[DFT-r2SCAN] V2Si2O7 (space group C2/c): E_coh per atom = 6.29 eV/atom